First-principles data

Crystal, Space group, Case, Functional, Remark, Result
(101) face of alpha-cristobalite SiO2 carrying 4.9 hydroxyls per square nanometre as single silanols, -, "Sb atom (in C6H19N3Sb; bonded to 3 N, and to O of the surface) of reacted Sb(NMe2)3 (turned into C6H19N3Sb (with H from the slab, on O)), surface coverage 0.61 nm⁻²", r2SCAN on r2SCAN+rVV10 geometries, "other products may be lower; less sure, as electrons probably drifted into a level that the hole pulls down", "Bader charge on Sb in the core-hole state, including the charge of the hole 1.94 e; increase in the adsorbate's Bader electron population with the core hole (an overestimate of the charge transfer) 0.16"
CdTe, F-43m, "30° Shockley partial dislocation, Burgers vector 1/6⟨112⟩, line along ⟨110⟩, glide plane (111), core structure: glide set, unreconstructed, dipole array with cores 22 Å apart", r2SCAN, not checked against measurements, d_min(Cd-Te) at the Te core 2.76 Å; longest Cd–Te bond length in the Te dislocation core 3.10 Å
a-Al2O3 (7.2 OH/nm²), -, "bis(tert-butylimido)bis(dimethylamido)molybdenum adsorbed on a full inhibitor layer of butylphosphonic acid (bound by BuPO3H2 + OH* → PC4H10O3* + H2O; 5.4 per nm²), less one molecule per cell,, A = 1.11 nm² per cell", ωB97M-V//r2SCAN+rVV10, not checked against measurements; crowded by its periodic images; one patch of a glass that a learned potential made; the reference layer relaxed to a lower form; the slab has a lower form, molecular adsorption energy (negative if bound) -1.07 eV
RhZn13, C2/m, -, optB88-vdW//rev-vdW-DF2, not checked against measurements, "Gibbs energy of formation, harmonic approximation, 200 °C -0.115 eV atom⁻¹; Gibbs energy of formation, harmonic approximation, 300 °C -0.114 eV atom⁻¹; Gibbs energy of formation, harmonic approximation, 400 °C -0.113 eV atom⁻¹"
the reaction CCHCHCHCCHC* → CHCCHCHCHC* + C* on Rh(211), -, -, rev-vdW-DF2, -, "d(C–C) at the saddle point for the bond being cleaved 2.04 Å; magnitude of the imaginary vibrational wavenumber at the saddle point, slab kept rigid 359 cm⁻¹; Bader charge on the adsorbate in the transition state (net) -0.95 e; zero-point energy contribution to the forward activation barrier -0.08 eV"
"aqueous conversion of [MoO(O2)2(OH)]⁻ (roughly pentagonal pyramidal, singlet, ligand bound by 4 O) to [MoO(O2)2(OH)(H2O)]⁻ (pentagonal bipyramidal, singlet, ligand bound by 4 O)", -, "balanced by liquid water; ligand, in any protonation state: peroxide", PBE0-D3(BJ)/SMD//B3LYP-D4 with no outer waters, not checked against measurements, standard free energy change ΔG° at 25 °C 12.0 kJ/mol
clean (110) facet of W, -, "reaction MoO2Cl2 → MoO2Cl* + Cl* at a full inhibitor layer of trimethoxy(propyl)silane (bound by Si(nPr)(OMe)3 → SiC5H13O2* + CH2O* + ½ H2; 2.0 per nm²), 1.48 nm² slab cell, gas phase at 10 Pa", transition-state theory on optB88-vdW//r2SCAN+rVV10, "not checked against measurements; the adsorbed precursor is ionized, so this holds only at about one per cell; the inhibitors move aside, over an unknown barrier; the product can fall back, so it assumes a further step that takes 1 s; with estimated vibrations", "log10 of the net turnover frequency in s⁻¹ at 250 °C, neglecting competing reactions 3.8; log10 of the net turnover frequency in s⁻¹ at 400 °C, neglecting competing reactions 0.0; log10 of the net turnover frequency in s⁻¹ at 550 °C, neglecting competing reactions -2.5"
unsupported (011) nanosheet comprising 8 cationic layers of orthorhombic Pca21-Hf0.5Zr0.5O2, -, "polar axis c, Hf and Zr in alternate planes, with 2 × (F⁻ added on the positive face and O replaced by F on the negative face) per 37 Å² cell, faces named by its polarization as cut", r2SCAN+rVV10, "not checked against measurements; the film left that phase as it relaxed, and what it became depends on the search", "surface excess energy per unit area, averaged over the top and bottom surfaces and referenced to the crystal and free HF and H2O at 0 K 0.816 J/m²; energy measured from bulk monoclinic (P21/c) and reservoirs of free HF and H2O at 0 K 277.3 meV per cation; electron potential energy in vacuum outside the positive polar surface minus that outside the negative one 0.00 eV"
"the aqueous cleavage of the Si-O bond of Si-OH at a corner of the cube Si8O12, whose other corners bear H (a cluster model of SiO2) by HF", -, "3 further explicit waters, etchant at 1 mol/L, associative path", LC-ωPBE-D3(BJ)/SMD//B3LYP-D4, "this method missed its lab check; in ωB97M-V/SMD it lies below a neighboring minimum, so is no barrier from that side", Gibbs free energy of the first transition state (Si-F bond formation and H transfer) relative to the separated reactants at 25 °C 29.3 kJ/mol
amorphous In-Ga-Zn oxide (In:Ga:Zn = 3:2:1), -, "O atom (neighbours Ga at 1.83 Å (which has 4 O), Ga at 1.85 Å (4 O), Ga at 1.95 Å (5 O); 2.42 Å from the defect) at an O vacancy holding one H (charge +1; as H on metal; the missing O was bonded to 2 In and 2 Ga; nearest metals In at 2.0 Å, Ga at 2.3 Å, In at 2.3 Å, Ga at 2.4 Å and In at 2.9 Å)", HSE06 on r2SCAN geometries, such values missed their lab check; a learned potential made the glass, nuclear quadrupole coupling constant C_Q of ¹⁷O 5.75 MHz; η (EFG) 0.40
Al3Sc, Pm-3m, Mo_Al center, RPBE on r2SCAN geometries, not checked against measurements, "defect formation energy of dissolved Mo, chemical potentials fixed by bulk Mo and bulk Al 0.76 eV"
uncovered (0001) face of cobalt, -, "surface Co atom (bonded to 9 Co, and to C of the adsorbate; 0.1 Å above the adsorbate-free surface's top heavy atom; one of 6 alike) beside reacted AlMe3 (split into CH3Al (on Co) and 2 × CH3 (on Co)), surface coverage 1.19 nm⁻²", r2SCAN ΔSCF on r2SCAN+rVV10 geometries, "its lab check passed, but had no case like this; other products may be lower; about the mean of a spin-split line", Co 2p3/2 relative binding energy (substrate line set to zero) -0.05 eV; Co 2p3/2 initial-state shift vs. the substrate line -0.08 eV; final-state component of the Co 2p3/2 CLS (referenced to the substrate line) 0.03 eV